[rVV10] monoclinic WNbS₄ [P2/m] (remark: doubtful: the cell and its end members may not have kept one structure): enthalpy of mixing ΔH_mix from the R3̄m end members NbS₂ and WS₂ = 2.859 meV per atom